First-principles data

Q: What does PBEsol+D3 give for orthorhombic Sn2Sr3BaO8 (Amm2) (remark: doubtful: it includes the strain energy of another functional's geometry)?
A: The mixing energy relative to Ba2SnO4 and Sr2SnO4 in the I4/mmm structure is 7.956 meV/atom.

Task: estimate the HSE12 result for orthorhombic Sn2SrBa3O8 (Amm2) (remark: doubtful: it includes the strain energy of another functional's geometry).
Answer: mixing energy relative to Ba2SnO4 and Sr2SnO4 in the I4/mmm structure 7.946 meV/atom